r²SCAN+rVV10 run on Al dopant on the Hf site at the 180° (100) domain wall in orthorhombic Pca2_1 HfO2, same tetragonal distortion in both domains, no polar-layer offset, q = -1, defect at nonpolar parent coordinates (0, 0, 0), 51 Å² of DW per defect finished: shortest bond of Al (at its best place at the wall) = 1.88 Å, Bader charge of Al (at its best place at the wall) = 2.60 e, shortest bond of Al (in its preferred domain) = 1.89 Å, Bader charge of Al (in its preferred domain) = 2.59 e
ωB97M-V//ωB97X-D3(BJ) run on neutral loss of H from rearranged gaseous WH2⁺ yielding the fragment ion WH⁺ (remark: not checked against measurements) finished: dissociation energy at 0 K = 2.52 eV
PBEsol run on indium- and vanadium-doped TiO2 anatase (1 In and 1 V in place of titanium in 8 formula units), lowest arrangement found, stress-free, space group Cmm2, the ideal anatase cell's axes a ≤ b (remark: not checked against measurements; the cell is polar, so this may be a frozen ferroelectric's response; includes local shifts around the defects) finished: ionic polarization from formal charges = 8.6 μC/cm²
r2SCAN run on amorphous mixed oxide of indium, gallium and zinc in the atomic proportions 4:2:3, O atom (bonded to 2 In and 1 Ga; 2.57 Å from the defect) at interstitial H (charge -1; as H on metal; nearest metals In at 1.8 Å, Zn at 1.8 Å, Ga at 2.8 Å, In at 2.9 Å and Zn at 3.0 Å) (remark: not checked against measurements; a learned potential made the glass; usually not the lowest form at this charge; without the cell's charged background, about 0.2 eV higher per unit of positive charge; with the core hole its sign may differ) finished: initial-state O 1s binding-energy shift (relative to its element's mean in the defect-free film) = 0.08 eV, initial-state O 1s binding-energy shift (relative to the same atom without the defect) = -0.51 eV
B2GP-PLYP-D3(BJ)//ωB97X-D3(BJ) run on the gas-phase dissociative electron attachment e⁻ + In(OEt) → In + OEt⁻ (remark: not checked against measurements) finished: thermochemical threshold energy at 0 K = 1.87 eV
LAK on r²SCAN geometries run on amorphous form of InGaZnO4, H atom (neighbours Zn at 1.66 Å (which has 4 O); nearest O at 1.96 and 2.36 Å) with the most spin in its sphere at interstitial H (charge 0; as H on metal; nearest metals Zn at 1.7 Å, Ga at 2.4 Å, In at 2.7 Å, Zn at 2.8 Å and Ga at 2.9 Å) (remark: a learned potential made the glass; the structure isn't a minimum in HSE06; this form is never the stable one in HSE06) finished: net s spin on the atom (in its PAW sphere) = 0.208 electrons
ωB97X-D3(BJ) run on gaseous GaHFCl⁺, doublet, cation of: chlorofluorohydridogallium finished: Hirshfeld charge on the Ga atom = 0.83 e, Hirshfeld charge on the H atom = 0.02 e, Hirshfeld charge on the F atom = -0.22 e, Hirshfeld charge on the Cl atom = 0.37 e, Hirshfeld spin population on the Ga atom = 0.02, Hirshfeld spin population on the H atom = 0.00
scalar-relativistic ωB97M-V run on Li–Na pair (neutral atoms, isolated), vs. E_cm, classical scattering on the repulsive part of V(r), lowest state found (remark: not checked against measurements) finished: momentum-transfer cross section (at 100 eV) = 1.23 Å², momentum-transfer cross section (at 300 eV) = 0.535 Å², momentum-transfer cross section (at 1000 eV) = 0.167 Å², momentum-transfer cross section (at 3000 eV) = 0.0506 Å²
r²SCAN+rVV10 run on amorphous Al2O3 with 7.2 OH per nm², reaction O-H* + HfCpCl3 → O-HfCl3* + CpH (HfCpCl3 = trichloro(cyclopentadienyl)hafnium), 1.11 nm² cell (remark: one patch of a glass that a learned potential made; other bonds change too; the slab has a lower form) finished: length of the new Hf-O bond in the product = 2.11 Å
RPBE//rev-vdW-DF2 run on the reaction CH3CHCHC* → CH2CHCHC* + H* on Ru(0001) finished: activation barrier from the adsorbed reactant = 0.48 eV
transition-state theory on RPBE//r²SCAN+rVV10 run on otherwise H-covered Si(001) with a (2×1) reconstruction, reaction Si2H5* → SiH* + SiH4(g) (elimination from an adsorbed fragment; the group's SiH3 leaves with one of its own H atoms) at the two atoms of one dimer (Ge-Si2H5 and Ge-H), periodic surface cell, 2.36 nm² (remark: not checked against measurements; the products lie above the transition state) finished: log10 of the rate constant of crossing the barrier in s⁻¹ (from the start of the path, 400 °C) = 1.5, log10 of the rate constant of crossing the barrier in s⁻¹ (from the start of the path, 600 °C) = 4.3, log10 of the rate constant of crossing the barrier in s⁻¹ (from the start of the path, 800 °C) = 6.1, log10 of the rate constant of crossing the barrier in s⁻¹ (from the start of the path, 1000 °C) = 7.3
HSE06 on r²SCAN geometries run on amorphous mixed oxide of indium, gallium and zinc in the atomic proportions 3:1:1, O atom (bonded to 3 In and 1 Zn; 3.53 Å from the defect) at an O vacancy holding one H (charge +1; as H on metal; the missing O was bonded to 3 In and 1 Ga; nearest metals Ga at 2.0 Å, In at 2.3 Å, In at 2.4 Å, In at 2.5 Å and In at 2.9 Å) (remark: such values missed their lab check; a learned potential made the glass) finished: quadrupole coupling C_Q of ¹⁷O = 2.42 MHz
r²SCAN+rVV10 run on α-cristobalite SiO2(101) surface with 4.9 single silanol groups per nm², band of the Si-O stretch of OH bonded to Si (mixed with the motion of the slab's own bonds; one mode per cell) at the reacting site before the step O-SiH2I* + H2O → O-SiH2(OH)* + HI (earlier: SiH2I2 binds at O-H and loses I as HI), supercell cross-section 1.6 nm² (remark: such values missed their lab check in r2SCAN+rVV10) finished: harmonic wavenumber = 940 cm-1, harmonic wavenumber with D in place of H = 922 cm-1
r2SCAN run on amorphous Ga2O3, Ga atom (neighbours O at 1.82, 1.83 and 1.93 Å; nearest metal Ga at 2.90 Å; 2.63 Å from the defect) with the most spin in its sphere at interstitial H (charge 0; as a hydroxyl; nearest metals Ga at 2.4 Å, Ga at 2.6 Å, Ga at 2.6 Å, Ga at 3.2 Å and Ga at 3.2 Å) (remark: not checked against measurements; a learned potential made the glass; this method's Ga and In couplings were 30 to 70% too small in two measured radicals; the isotropic part lacks core polarization; this form is never the stable one in HSE06) finished: isotropic ⁶⁹Ga hyperfine coupling = 2390 MHz, principal ⁶⁹Ga hyperfine value (smallest in size) = 2317 MHz, principal ⁶⁹Ga hyperfine value (middle in size) = 2320 MHz, principal ⁶⁹Ga hyperfine value (largest in size) = 2532 MHz
r²SCAN+rVV10 run on 180° ferroelectric domain wall parallel to (100) in the polar orthorhombic (Pca2_1) phase of Zr0.75Hf0.25O2, with the tetragonal pattern kept and the polar layers shifted by half a cell, cations ordered with one Hf in each 12-atom cell (remark: not checked against measurements; the cell's two walls may interact) finished: wall energy = 406.3 mJ/m², barrier for the whole wall to move one step (with oxygen staying in its cation tetrahedron) = 12.1 mJ/m², field that removes the barrier for the whole wall to move at 0 K (with oxygen staying in its cation tetrahedron) = 0.57 MV/cm
scalar-relativistic r²SCAN run on Kr–Xe pair (neutral atoms, isolated), lowest electronic state located, positive if the negative end points away from Xe finished: dipole moment (0.3 Å apart) = -1.98 D, dipole moment (0.35 Å apart) = -2.78 D, dipole moment (0.4 Å apart) = -1.45 D, dipole moment (0.45 Å apart) = 0.35 D, dipole moment (0.5 Å apart) = -0.27 D, dipole moment (0.6 Å apart) = -1.23 D